First-principles data

Cu3P [P6322] was studied in MACE-MPA-0 (machine-learned potential), where its heat of formation equals 0.11 eV/atom. Experimentally, Cu3P (hexagonal, P63cm) has a formation enthalpy of -151 kJ/mol (298 K).

Co5AlTa2 [C222] was studied in PBEsol, where its heat of formation equals -0.25 eV/atom.

IrTi3Hf2 [R-3m] was studied in SevenNet-0 (machine-learned potential), where its heat of formation equals -0.42 eV/atom.

Within PBEsol, Zr2CO [R-3m] is found to have a heat of formation of -1.90 eV/atom.

Within HSE06, CuCoHf2 [Fm-3m] is found to have a heat of formation of -0.04 eV/atom.

Within PET-OMat-S (machine-learned potential), SnAlAu2Sr [Imm2] is found to have a heat of formation of -0.58 eV/atom.

Sc4InY3Te4 [I4mm] was studied in r²SCAN+rVV10 (remark: doubtful: it includes the strain energy of another functional's geometry), where its heat of formation equals -0.85 eV/atom.

Within r2SCAN, InCuPtSc [F-43m] is found to have a heat of formation of -0.73 eV/atom.

Within optPBE-vdW, Cu3PSe4 [I-42m] is found to have a heat of formation of -0.14 eV/atom.

Within r2SCAN, BiRb2SbO4 [C2] is found to have a heat of formation of -1.55 eV/atom.

In5GaN2Bi4 [C2] was studied in r²SCAN+SOC, where its heat of formation equals 0.11 eV/atom.

Zr2TiRh3 [P4/mmm] was studied in r2SCAN, where its heat of formation equals -0.80 eV/atom.

TaWCN [Pm] was studied in HSE06 (remark: doubtful: it includes the strain energy of another functional's geometry), where its heat of formation equals -0.66 eV/atom.

ZnCaN [P42/mmc] was studied in r2SCAN, where its heat of formation equals -0.47 eV/atom.

Within SevenNet-0+D3(BJ) (machine-learned potential), LiH2I [P21/m] (remark: doubtful) is found to have a heat of formation of -0.72 eV/atom.

Within WC, Li3AgGe2O6 [P21] (remark: doubtful: it includes the strain energy of another functional's geometry) is found to have a heat of formation of -1.61 eV/atom.

Within r2SCAN, Lu4N2TeSSe [Cm] is found to have a heat of formation of -1.97 eV/atom.

Within PET-OMat-S (machine-learned potential), PdRh [P-6m2] is found to have a heat of formation of 0.11 eV/atom.

HfAuAl [P-6m2] was studied in PBEsol, where its heat of formation equals -0.59 eV/atom.

Within PBEsol, CuHfSi2 [P4/nmm] is found to have a heat of formation of -0.55 eV/atom.

MnYSi [P4/nmm] was studied in PBEsol, where its heat of formation equals -0.62 eV/atom.

MgBa2H6 [Fm-3m] was studied in r²SCAN+D3(BJ), where its heat of formation equals -0.58 eV/atom.

RhW3 [Pm-3n] was studied in SevenNet-0 (machine-learned potential), where its heat of formation equals -0.14 eV/atom.

Within SCAN, IrKS2 [R3m] is found to have a heat of formation of -0.85 eV/atom.

Within r²SCAN+rVV10, SnIn2F4 [I4/mmm] is found to have a heat of formation of -2.05 eV/atom.

Within PBEsol, Bi2Au2CaBa [P-3m1] is found to have a heat of formation of -0.74 eV/atom.

Within PET-OMat-S (machine-learned potential), NbMoPt6 [P-6m2] is found to have a heat of formation of -0.44 eV/atom.

HfSi [Fm-3m] was studied in r2SCAN, where its heat of formation equals -0.60 eV/atom. In experiments on HfSi (Pnma), the formation enthalpy is -34 kcal/mol (298 K, listed as formation energy).

Within r²SCAN-L, Cu3AsSeS3 [R3m] is found to have a heat of formation of -0.23 eV/atom.

BiScSe [I4/mmm] was studied in LDA (remark: doubtful: it includes the strain energy of another functional's geometry), where its heat of formation equals -0.92 eV/atom.

Within vdW-DF3-opt2, ZnAsP [I212121] (remark: doubtful: it includes the strain energy of another functional's geometry) is found to have a heat of formation of -0.11 eV/atom.

Ga2AlAs2P [Cm] was studied in PBEsol, where its heat of formation equals -0.38 eV/atom.